{"formula": "the gas-phase reaction Co(Me-amd)3 + H2O → Co(OH)(Me-amd)2 + HMe-amd", "case": "Me-amd: N,N'-dimethylacetamidinato", "xc": "ωB97M-V//PBE0-D3(BJ)", "remark": "not checked against measurements", "ΔrG (500 K, 1 bar) [kJ mol⁻¹]": 38, "ΔrG (700 K, 1 bar) [kJ mol⁻¹]": 20}
{"formula": "beta-Ga2O3", "sg": "C2/m", "case": "(Zr_Ga + O_i) complex, lowest formation energy configuration for each q", "xc": "DD-r2SCAN", "remark": "not checked against measurements", "lowest principal elastic dipole moment at charge -1 and EF = Ev (positive sign: defect expands the lattice) [eV]": 18.7, "second-largest principal value of the elastic dipole tensor Pij at q = -1 with the Fermi level at the valence band edge (positive sign for expansion) [eV]": 24.8, "maximum eigenvalue of the elastic dipole tensor Pij for q = -1 and EF = E_VBM (positive = expansive) [eV]": 26.4}
{"formula": "non-crystalline In-Zn oxide of metal composition In:Zn = 2:1", "case": "Zn atom (bonded to 4 O; 2.42 Å from the defect) at interstitial H (charge +1; as a hydroxyl; nearest metals Zn at 2.4 Å, In at 2.6 Å, Zn at 2.8 Å, In at 2.9 Å and In at 2.9 Å)", "xc": "LAK on r2SCAN geometries", "remark": "such values missed their lab check; a learned potential made the glass", "QCC C_Q for Zn-67 [MHz]": 22.0}
{"formula": "non-crystalline In-Ga oxide of metal composition In:Ga = 2:1", "case": "Ga atom (neighbours O at 1.90, 1.93, 1.94 and 2.06 Å; H at 1.57 Å; nearest metal Ga at 3.04 Å; 1.57 Å from the defect) at an O vacancy holding one H (charge -1; as H on metal; the missing O was bonded to 1 In and 2 Ga; nearest metals In at 1.5 Å, Ga at 2.1 Å, Ga at 2.1 Å, In at 3.2 Å and Ga at 3.4 Å)", "xc": "r2SCAN meta-GGA", "remark": "not checked against measurements; a learned potential made the glass; the structure isn't a minimum in HSE06; it may ionize in a larger cell; metals trap two of the electrons, and in HSE06 such forms are almost never as stable as charge +1; without the cell's charged background, about 0.2 eV higher per unit of positive charge; with the core hole its sign may differ", "initial-state Ga 1s core-level binding energy shift relative to the Ga average in the defect-free film [eV]": -0.18, "initial-state Ga 1s core-level shift (CLS) from the same atom's binding energy in the pristine structure [eV]": -0.23}
{"formula": "interstitial C near the interface between nitrided SiO2 and the polar faces of 4H-SiC", "case": "0.6 Å into the amorphous SiO2 from interface 2, the C face, (000-1), of 4H-SiC against nitrided SiO2, bonded to 2 C at charge +2, bonded to 1 C + 3 Si at charge -2", "xc": "HSE06 hybrid DFT", "remark": "one site in one model; includes a wider rearrangement of the stack; its rebonding leaves an atom further out short of a bond; the defect moves or rebonds away from this site; not converged with the cell's size; this method missed its lab check", "Et − Ev (+1/0), 4H-SiC [eV]": 1.36, "+1/0 charge-transition level with respect to the 4H-SiC CBM, positive below it [eV]": 1.77, "thermodynamic transition level ε(+1/0) relative to the valence band maximum of amorphous SiO2 [eV]": 3.64, "trap level (+1/0) below EC of a-SiO2 [eV]": 3.83}
{"formula": "adsorbed SiH3N(C(CH3)(NCH(CH3)2))(CH(CH3)2) on copper (111)", "xc": "r2SCAN+rVV10//rev-vdW-DF2", "remark": "the same calculation in rev-vdW-DF2 missed its lab check; a lower, chelated state may have been missed", "Ead (negative = bound) [eV]": -1.52, "ΔE_form (ref. CH4(g), NH3(g), SiH4(g), H2(g)) [eV]": 5.87}
{"formula": "(OH + H)/Si(100)-(2×1) (one pair per dimer, all OH on one side of the row)", "case": "N atom (in a molecule with no bond to the surface; bonded to C and N; accepting an H bond from O) of intact adsorbed 1,2,4-triazole, at a coverage of 0.85/nm²", "xc": "PBEsol ΔSCF on r2SCAN+rVV10 geometries", "remark": "not checked against measurements; the surface is metastable, as it has a lower form", "core-level N 1s binding-energy shift (relative to N bonded to C and N in gaseous triazole) [eV]": -1.17}
{"formula": "tetragonal IrO2", "sg": "P42/mnm", "case": "B trapped at a vacancy of Ir, B with 3 O neighbors, incl. vacancy formation, μ_B from α-B, μ_Ir from elemental Ir", "xc": "PBEsol on rescaled r2SCAN geometries", "remark": "not checked against measurements", "solution energy E_sol excluding zero-point energy [eV]": -1.49}
{"formula": "amorphous Al2O3 with 7.2 OH per nm²", "case": "C atom (bonded to 2 H, N and C; one of 4 alike) of intact adsorbed SiH2(NEt2)2, coverage 0.45 per nm²", "xc": "r2SCAN on r2SCAN+rVV10 geometries", "remark": "one small patch, and a learned potential made the glass; the surface is metastable, as it has a lower form", "atoms-in-molecules (AIM) charge on C in the ground state [e]": 0.33, "net Bader charge of the core-ionized carbon atom, core-hole charge included [e]": -0.77, "increase in the adsorbate's Bader electron population with the core hole (an overestimate of the charge transfer)": 0.09, "range of initial-state C 1s core-level shifts among like atoms (max − min) [eV]": 0.15}
{"formula": "gaseous AlH(tBu)", "case": "name: (tert-butyl)hydridoaluminium", "xc": "binary-encounter-Bethe (BEB) theory on G0W0 levels//ωB97X-D3(BJ)", "remark": "not checked against measurements", "total electron-impact ionization cross section at 50 eV [Å²]": 15.8, "total electron-impact ionization cross section at 70 eV [Å²]": 16.2, "total electron-impact ionization cross section at 100 eV [Å²]": 15.3, "total electron-impact ionization cross section at 200 eV [Å²]": 11.6, "total electron-impact ionization cross section at 500 eV [Å²]": 6.61, "total electron-impact ionization cross section at 1000 eV [Å²]": 3.95}
{"formula": "α-cristobalite SiO2(101) with 4.9 single silanols per nm²", "case": "etch step (*NH)Si(CH3)3 + HCl(g) → *NH2 + SiCl(CH3)3(g) (HCl breaking the last Si-N back bond), 1.63 nm² cell", "xc": "rev-vdW-DF2//r2SCAN+rVV10", "remark": "not checked against measurements; a proton is already shared or passed in the adsorbed state", "initial-state adsorption energy Ead (negative for binding) [eV]": -0.87}
{"formula": "ZrSiO4", "sg": "I41/amd", "case": "Bi on Si's site", "xc": "HSE06 hybrid DFT", "shortest Bi–O bond length, q = +1 [Å]": 1.91, "off-center distance of the Bi dopant, charge state +1 [Å]": 0.07, "shortest Bi–O bond length, q = 0 [Å]": 2.00, "off-center distance of the Bi dopant, charge state 0 [Å]": 0.47, "shortest Bi–O bond length, q = -1 [Å]": 2.08, "off-center distance of the Bi dopant, charge state -1 [Å]": 0.60}
{"formula": "molybdenum-doped rutile GeO2 (P42/mnm), 2.08% Ge-site substitution, 7.5×10²⁰ cm⁻³", "case": "periodic charge-neutral doping, pristine r2SCAN lattice constants, SOC not included", "xc": "LAK on r2SCAN geometries", "remark": "not checked against measurements", "VBM energy of the doped crystal relative to the pristine VBM, after alignment at the host cores [eV]": -0.010, "spectral weight PKm(k) of the valence band edge state [%]": 100, "percentage contribution of molybdenum to the valence band maximum (VBM) [%]": 0.1, "spin splitting at the top of the valence band (E_minority − E_majority) [eV]": 0.005, "energy shift of the bottom of the conduction band on doping, with the cores of the host atoms lined up [eV]": 0.097, "Bloch character retained by the conduction band edge [%]": 97}
{"formula": "β-Si3N4(0001) surface with 6.0 NH2 and 6.0 NH groups per nm²", "case": "etch step (*N)SiF3 + HCl(g) + H2O(g) → *NH + H2O(g) + SiClF3(g) (HCl breaking the last Si-N back bond, with H2O as the proton's relay; once the site has reacted with 2 HF; the site also has a dative bond), surface unit cell of 1.50 nm²", "xc": "ωB97M-V//r2SCAN+rVV10", "remark": "r2SCAN+rVV10 missed its lab check on barriers; a higher saddle may lie on the way; other bonds change too; the by-product is still bonded; the reference surface relaxed to a lower form; the saddle covers only a later part of the step; the saddle covers only part of the step", "energy barrier of the back reaction from the adsorbed products [eV]": 1.23}
{"formula": "one H sitting in an O vacancy of amorphous In-Nb oxide having In:Nb = 5:1", "xc": "HISS", "remark": "a learned potential made the glass; not checked against measurements; leaves out levels buried in the valence band; some of its traps are shallow in r2SCAN, and may ionise in a larger cell", "inter-site standard deviation of the occupied defect-state Kohn-Sham eigenvalue, charge -1 [eV]": 0.55}
{"formula": "AlN", "case": "(Mg_Al + V_Al) complex, charge 0, spin 1, about Cs symmetry, nucleus: Al with 4 N at 1.83 to 1.89 Å, 1.89 Å from the atom with the most spin, mean of 2 alike", "xc": "PBEsol on HSE06 geometries", "remark": "the ground state is unsure; may be spin-contaminated", "e²qQ/h of ²⁷Al [MHz]": 4.41, "spin density integrated over the atom's Voronoi cell [electrons]": 0.002}
{"formula": "h-BN", "sg": "P63/mmc", "case": "C on B's site next to a vacancy of B, at the measured lattice, charge 0, spin 1, about Cs symmetry, nucleus: N with 2 B at 1.39 to 1.41 Å, 2.73 Å from the atom with the most spin", "xc": "HSE06 hybrid DFT", "remark": "not fully relaxed", "p-orbital spin population in the atom's PAW sphere [electrons]": 0.519}
{"formula": "WSSe (Se-W-S upward) atop WSSe (S-W-Se upward), AbA AbA stacked", "case": "layers pressed together at 2 GPa, registry given from bottom to top, anions as capital letters", "xc": "rev-vdW-DF2", "remark": "not checked against measurements; sensitive to the choice of valence shells", "generalised stacking-fault enthalpy measured from the AbA BcB registry [meV per unit cell]": 127.75, "perpendicular distance between facing atomic planes of neighbouring layers [Å]": 3.570}
{"formula": "HfZrO4", "sg": "Pc", "case": "(N_O + Sr_Hf) complex, polar orthorhombic phase, Hf and Zr in alternate (001) planes, charge +2, spin 1/2, on the O site with 2 Hf and 1 Zr at a mean 2.11 Å, about C1 symmetry, nucleus: O with 1 N at 1.32 Å, 1 Hf at 2.17 Å, 1 Zr at 2.44 Å and 1 Sr at 2.49 Å, 1.32 Å from the atom with the most spin", "xc": "DD-PBE0 on HSE06 geometries", "isotropic ¹⁷O hyperfine constant A_iso [MHz]": -15.5, "axial component of the ¹⁷O hyperfine tensor, (A∥ − A_iso)/2 [MHz]": -32.4, "nuclear quadrupole coupling constant of ¹⁷O [MHz]": -11.9, "spin density integrated over the atom's Voronoi cell [electrons]": 0.178}
{"formula": "otherwise clean Si0.25Ge0.75(001)-2×1", "case": "band of the Si-H stretch of SiH bonded to two Ge and Si (one mode per cell) at the reacting site before the step H* + H* → H2(g) (at neighbouring atoms of two dimers in one row (Si-H and Si-H)), 2.5 nm² supercell", "xc": "r2SCAN+rVV10", "remark": "not checked against measurements", "IR intensity per cell from the dynamic dipole normal to the surface [km/mol]": 16}
{"formula": "non-crystalline Ga-Zn oxide of metal composition Ga:Zn = 2:1", "case": "O atom (bonded to 3 Ga; 2.45 Å from the defect) at an O vacancy holding one H (charge -1; as H on metal; the missing O was bonded to 3 Ga; nearest metals Ga at 1.5 Å, Ga at 1.7 Å, Ga at 2.1 Å, Zn at 3.6 Å and Ga at 3.6 Å)", "xc": "r2SCAN meta-GGA", "remark": "not checked against measurements; a learned potential made the glass; metals trap two of the electrons; without the cell's charged background, about 0.2 eV higher per unit of positive charge; with the core hole its sign may differ", "initial-state O 1s core-level binding energy shift relative to the O average in the defect-free film [eV]": 0.37, "initial-state O 1s core-level shift (CLS) from the same atom's binding energy in the pristine structure [eV]": -0.33}
{"formula": "NiSi", "sg": "Pnma", "case": "free-standing 3 nm thick (010) film, 18 atomic layers, with 3.5 H atoms/nm² adsorbed in an ordered layer on the top face, 300 K, current along [001]", "xc": "PBEsol on rescaled r2SCAN geometries", "remark": "not checked against measurements", "ballistic electrical conductance per unit width with a rigid -0.2 eV shift of the Fermi level [G₀/nm]": 13.5, "ballistic electrical conductance per unit width with a rigid -0.1 eV shift of the Fermi level [G₀/nm]": 14.1, "ballistic electrical conductance per unit width with a rigid +0.1 eV shift of the Fermi level [G₀/nm]": 13.7, "ballistic electrical conductance per unit width with a rigid +0.2 eV shift of the Fermi level [G₀/nm]": 14.2}
{"formula": "GaSb", "sg": "F-43m", "case": "Te on Sb's site at the Ga core of the 30° Shockley partial, Burgers vector 1/6⟨112⟩, line along ⟨110⟩, glide plane (111), core structure: glide set, with its core atoms paired along the line, one defect per 17.3 Å of line", "xc": "dielectric-dependent r2SCAN hybrid on r2SCAN geometries", "remark": "the same calculation in r2SCAN missed its lab check in Si; includes the potential of a charged line, which depends on the cell; an electronic state is unsure", "binding energy to the dislocation in charge state +1 (positive = attractive) [eV]": 0.31}
{"formula": "gaseous SiCpCl2", "case": "name: dichloro(cyclopentadienyl)silicon", "xc": "binary-encounter-Bethe (BEB) theory on G0W0 levels//ωB97X-D3(BJ)", "remark": "not checked against measurements", "total electron-impact ionization cross section at 70 eV [Å²]": 21.9, "total electron-impact ionization cross section at 100 eV [Å²]": 20.9, "total electron-impact ionization cross section at 200 eV [Å²]": 16.1, "total electron-impact ionization cross section at 500 eV [Å²]": 9.26, "total electron-impact ionization cross section at 1000 eV [Å²]": 5.56}
{"formula": "CdTe", "sg": "F-43m", "case": "Al on Cd's site at the Cd core of the 30° Shockley partial, Burgers vector 1/6⟨112⟩, line along ⟨110⟩, glide plane (111), core structure: glide set, unreconstructed, one defect per 18.5 Å of line", "xc": "r2SCAN meta-GGA", "d_min(Al–X) in bulk, X = any neighboring atom, charge state +1 [Å]": 2.66, "Löwdin charge of Al in the bulk, charge state +1 [e]": 0.26}
{"formula": "elementary step MoOF4* → MoF4* + O* on O-covered Mo(110) with 10.7 preadsorbed O atoms per nm²", "case": "1.12 nm² surface supercell", "xc": "harmonic transition-state theory on RPBE//rev-vdW-DF2", "remark": "the layer rearranges into a higher form than its reference, and a lower one may exist; an adsorbed state may be short-lived; the layer has a lower arrangement that the search missed; may be too fast, as any rise to the separated fragments isn't counted; the reactant is unbound in this method, so this means little", "lg(k_fwd/s⁻¹) at 200 °C": 1.7, "lg(k_fwd/s⁻¹) at 300 °C": 3.6, "lg(k_fwd/s⁻¹) at 400 °C": 5.0}
{"formula": "polar orthorhombic (Pca21) HfO2 with Lu on 6.25% of the cation sites and compensating vacancies on 1.56% of the O sites", "case": "biaxially strained (0%) (001) film, single Hf30Lu2O63 SQS, coherent polarization reversal by exchange of the polar and nonpolar spacer layers", "xc": "DFT (PBEsol)", "remark": "not checked against measurements", "energy barrier for polarization reversal [meV per formula unit]": 62.8, "E_reversed − E_initial (dopants fixed in place) [meV per formula unit]": 14.4, "Psp (half the switching charge along c) [μC cm⁻²]": 49.9}
{"formula": "CH3C(O)CHC(CH2)O* dissociation into CH2C(O)CHC(CH2)O* + H* on ScSi(010) (Sc/Si termination, c < a < b setting)", "xc": "optB88-vdW//rev-vdW-DF2", "remark": "the same calculation in rev-vdW-DF2 missed its lab check", "forward barrier Ea,fwd, referenced to the adsorbed reactant [eV]": 0.80}
{"formula": "reaction Al(CH3CH(CH2)CH3)(acac)* → Al(CH3CH(CH2)CH3)* + acac* on Al/Cu-terminated θ-CuAl2(101)", "case": "acac: acetylacetonate", "xc": "harmonic transition-state theory on optB88-vdW//rev-vdW-DF2", "remark": "the same calculation in rev-vdW-DF2 missed its lab check on barriers", "lg(k_fwd/s⁻¹) at 200 °C": -0.4, "lg(k_fwd/s⁻¹) at 300 °C": 2.2, "lg(k_fwd/s⁻¹) at 400 °C": 4.1, "log10 of the reverse reaction rate per site in s⁻¹ at unit coverages and 300 °C": 8.3}
{"formula": "hydroxylated monoclinic HfO2(-111) with terminal and bridging OH densities of 2.3 and 2.3 nm⁻² respectively", "case": "band of the O-H stretch of OH bonded to two Hf (one mode per cell) at the reacting site before the step O-MoF5* + H2O → O-MoF4(OH)* + HF (earlier: MoF6 binds at O-H and loses F as HF), 1.3 nm² supercell", "xc": "rev-vdW-DF2", "remark": "other bonds also changed, which the equation doesn't show", "avg. bond length (stretching bonds) [Å]": 0.970}
{"formula": "Zr adatom on Ag(100)", "xc": "DFT (PBEsol)", "remark": "the same calculation in r2SCAN+rVV10 missed its lab check on barriers", "lowest hopping diffusion barrier [eV]": 0.716, "exchange diffusion barrier with a surface atom [eV]": 0.405}
{"formula": "near-interface H interstitial in Al2O3/Si(001)", "case": "0.5 Å into the amorphous Al2O3 from interface 1, the upper (001) face of Si against Al2O3, bonded to 1 O at charge +1, bonded to 1 Al at charge -1", "xc": "HSE06 hybrid DFT", "remark": "one site in one model; its depth differs with its charge", "total spin magnetic moment (q = +1) [μ_B]": 0.00, "nearest-neighbour distance of the H atom (H–O), q = +1 [Å]": 1.005, "intrinsic atomic orbital (IAO) partial charge of H in charge state +1 [e]": 0.39}